Calculated properties

Task: estimate the r2SCANh result for orthorhombic CuGaVO5 (space group Pnma, orthorhombic).
Answer: average volume per atom 12 Å³/atom

Task: estimate the r2SCAN result for orthorhombic BaFe2GeSe6 (space group P2_12_12, orthorhombic).
Answer: average volume per atom 30 Å³/atom

Task: estimate the r2SCAN+rVV10 result for orthorhombic YC (space group Pnma, orthorhombic).
Answer: total magnetic moment per atom 0.0 μ_B/atom

Task: estimate the r2SCAN+rVV10 result for AgAsSe3 (space group P21/c) (no spin).
Answer: density ρ 5.35 g/cm3 and energy of cohesion 2.91 eV per atom